Computed values

We ran r²SCAN+rVV10 on Ga2BN2P (space group Imm2) and found that its volume is 11.6 Å³/atom.
When Al<sub>4</sub>NP<sub>3</sub>(11-20) (space group R3m, rhombohedral) (t<sub>film</sub> = 7.4 Å) is calculated with DFT-PBEsol, the surface energy is 0.64 J/m2.
We ran DFT-r2SCAN on the point defect In<sub>Nb</sub> in NbRh (space group P4/mmm, tetragonal) (doped with 25% indium) and found that its density of states within about 0.4 eV of the Fermi level is 0.743 states/eV per atom.
When YAuO<sub>2</sub>(10-10) (space group P6<sub>3</sub>/mmc, hexagonal) (t<sub>film</sub> = 9.2 Å) is calculated with DFT-PBEsol, the electron affinity is 2.80 eV.
We ran DFT-r2SCAN on the (001) surface of CaCoGa4 (space group Pmma) (20.3 Å film) and found that its mean distance to the nearest neighbour is 2.518 Å, its distance between the film's outermost nuclei is 18.74 Å and its shortest distance between two atoms is 2.281 Å.
We ran DFT (LDA) on the point defect Vac<sub>Zr</sub><sup>×</sup> in a sheet of ZrSHBr (supercell of 48 atoms) and found that its net spin moment of the cell is 0.000 μB and its largest spin moment on one atom is 0.000 μB.
We ran DFT-HSE06 on IrAl<sub>3</sub> (space group Cmcm, orthorhombic) and found that its density of states within about 0.2 eV of the Fermi level is 0.162 states/eV per atom.
We ran optB86b-vdW on the point defect Li<sub>Al</sub> in PdAl<sub>2</sub> (space group Fm-3m, cubic) (1 in every 32 substituted) (remark: doubtful: it includes the strain energy of another functional's geometry) and found that its substitution energy is 0.79 eV.